DFT results

[r²SCAN+rVV10] a single Ta adatom on Cu(100) under 3% of biaxial tension (remark: the adatom is metastable, as it's lower once it enters or rearranges the surface; functionals disagree on its spin): closest Cu separation at the energetically most favourable adsorption site = 2.44 Å, vertical distance above the outermost atom of the clean surface, at the minimum-energy site = 1.43 Å, net Bader charge at the lowest-energy adsorption site = 0.72 e, abs(m_s) of the adatom from Hirshfeld partitioning, lowest-energy adsorption site = 1.23 μ_B
[r²SCAN+rVV10] single Cu atom adsorbed on a two-monolayer pseudomorphic Cu film on Mo(110) (remark: the adatom is partly embedded, or the surface buckles under it; the added element's arrangement is assumed): closest Cu separation at the energetically most favourable adsorption site = 2.34 Å, vertical distance above the outermost atom of the clean surface, at the minimum-energy site = -0.08 Å, net Bader charge at the lowest-energy adsorption site = -0.06 e, abs(m_s) of the adatom from Hirshfeld partitioning, lowest-energy adsorption site = 0.00 μ_B
[r²SCAN+rVV10] W/Cu(2 ML)/Ru(0001) (single adatom, pseudomorphic film) (remark: the adatom is metastable, as it's lower once it enters or rearranges the surface; it's partly embedded in the top layer; functionals disagree on its spin; the added element's arrangement is assumed): closest Cu separation at the energetically most favourable adsorption site = 2.37 Å, vertical distance above the outermost atom of the clean surface, at the minimum-energy site = 0.95 Å, net Bader charge at the lowest-energy adsorption site = 0.38 e, abs(m_s) of the adatom from Hirshfeld partitioning, lowest-energy adsorption site = 2.30 μ_B